Simulation summary

| crystal | symmetry | functional | result |
|---|---|---|---|
| Cd4Te3Se | Pmm2 | r2SCAN+rVV10 | hole effective mass along the a axis 0.23 mₑ; hole effective mass along c 0.73 mₑ; hole effective mass along b 3.5 mₑ |
| Na2InSbSe4 | P2/m, #10 | r2SCAN+rVV10 | hole effective mass along b 0.39 mₑ; mh at 6° to the (100) plane normal 0.66 mₑ; hole effective mass at 6° from the c axis 3.7 mₑ |
| BaMgCr2O8 | P-3m1 | DFT (r2SCAN) | in-plane (ab) hole effective mass 1.6 mₑ |
| NiFe2I6Br2 | P-3, #147 | r2SCAN+U+rVV10 | in-plane (ab) hole effective mass 0.91 mₑ |
| pseudocubic CdIn2Se4 | - | r2SCAN+rVV10 | in-plane (ab) hole effective mass 0.83 mₑ; hole effective mass along c 1.2 mₑ |
| C8H10Cl2O2Ru | P-1, #2 | r2SCAN+rVV10 | hole effective mass at 9° from the a axis 2.7 mₑ; effective hole mass along a direction 8 degrees from the crystallographic b axis 6.8 mₑ; hole effective mass mh* at 6° from the (001) normal 30 mₑ |
| RbTaTeO6 | P-31c, #163 | DFT (r2SCAN) | in-plane (ab) hole effective mass 6.8 mₑ; hole effective mass along c 9.3 mₑ |
| K2InGaBr4 | P2/m, #10 | r2SCAN+rVV10 | hole effective mass mh* at 4° from the (001) normal 2.4 mₑ; hole effective mass at 4° from the a axis 6.1 mₑ; hole effective mass along b 6.6 mₑ |
| Cs2PdPo2 | Immm, #71 | r2SCAN+rVV10 | hole effective mass along b 0.23 mₑ; hole effective mass along the a axis 1.5 mₑ; hole effective mass along c 4.1 mₑ |
| BaSrZr2O6 | P4/mmm, #123 | DFT (r2SCAN) | in-plane (ab) hole effective mass 2.0 mₑ; hole effective mass along c 2.0 mₑ |
| Cs4RhO5 | I4, #79 | DFT (r2SCAN) | in-plane (ab) hole effective mass 16 mₑ |
| Rb2Ni3Te4 | Fmmm, #69 | r2SCAN+rVV10 | hole effective mass along b 0.55 mₑ; hole effective mass along the a axis 0.57 mₑ; hole effective mass along c 7.4 mₑ |
| Yb(HF)(BF4)2F | P21/m | DFT (r2SCAN) | hole effective mass along b 20 mₑ |
| CoSb(PO4)2 | P-1, #2 | r2SCAN+U | hole effective mass at 18° from [1−10] 7.0 mₑ; hole effective mass at 20° from [110] 20 mₑ |
| Na3Y3NpSe8 | R-3m, #166 | r2SCAN+rVV10 | in-plane (ab) hole effective mass 5.3 mₑ; hole effective mass along c 38 mₑ |
| C5H3BrO2 | P21/c, #14 | r2SCAN+rVV10 | hole effective mass along b 4.3 mₑ; hole effective mass at 15° from the c axis 4.7 mₑ; mh at 15° to the (100) plane normal 20 mₑ |
| Tm2H4Se | R-3m, #166 | DFT (r2SCAN) | in-plane (ab) hole effective mass 0.10 mₑ; hole effective mass along c 1.4 mₑ |
| FeIBr | P-1, #2 | r2SCAN+U+rVV10 | hole effective mass at 6° from the a axis 0.54 mₑ; hole effective mass at 19° from the c axis 2.4 mₑ |
| SnNbO4 | Cm, #8 | DFT (r2SCAN) | hole effective mass along b 1.7 mₑ; hole effective mass at 27° from the c axis 2.3 mₑ; mh at 27° to the (100) plane normal 5.1 mₑ |
| Ba3P2S8 | R-3m, #166 | r2SCAN+rVV10 | in-plane (ab) hole effective mass 1.9 mₑ; hole effective mass along c 1.4 mₑ |
| Tm6UO12 | R-3, #148 | DFT (r2SCAN) | in-plane (ab) hole effective mass 3.0 mₑ; hole effective mass along c 7.4 mₑ |
| BaAg2Te2 | P-3m1, #164 | r2SCAN+rVV10 | in-plane (ab) hole effective mass 0.35 mₑ; hole effective mass along c 0.79 mₑ |
| K3ScSb2S6 | C2/m, #12 | r2SCAN+rVV10 | hole effective mass along b 0.49 mₑ; hole effective mass along the a axis 0.53 mₑ |
| HgAlTeI | P3m1, #156 | r2SCAN+rVV10 | in-plane (ab) hole effective mass 1.3 mₑ |
| NaN2HO6 | C2/c | DFT (r2SCAN) | hole effective mass at 9° from the c axis 9.8 mₑ; mh at 9° to the (100) plane normal 20 mₑ; hole effective mass along b 33 mₑ |
| Na3AgSn2O6 | C2/m, #12 | DFT (r2SCAN) | hole effective mass along b 5.7 mₑ; hole effective mass at 15° from [101] 8.7 mₑ; hole effective mass at 14° from [10−1] 25 mₑ |
| Rb2TlNi2F7 | I4/mmm, #139 | r2SCAN+U | in-plane (ab) hole effective mass 1.3 mₑ |
| Tl5Br2F3 | C2/m, #12 | r2SCAN+rVV10 | hole effective mass along b 0.65 mₑ; hole effective mass mh* at 19° from the (001) normal 0.80 mₑ; hole effective mass at 19° from the a axis 4.8 mₑ |
| CoAm2(SO4)2(TeO3)2 | P-1, #2 | r2SCAN+U | hole effective mass at 2° from the a axis 43 mₑ |
| Cs4BaF6 | R-3c, #167 | DFT (r2SCAN) | in-plane (ab) hole effective mass 46 mₑ; hole effective mass along c 6.0 mₑ |
| Ra2MnTaO6 | I4/mmm, #139 | r2SCAN+U | in-plane (ab) hole effective mass 2.9 mₑ; hole effective mass along c 0.37 mₑ |
| Cd3GeBr8 | R-3m, #166 | r2SCAN+rVV10 | in-plane (ab) hole effective mass 1.8 mₑ; hole effective mass along c 2.4 mₑ |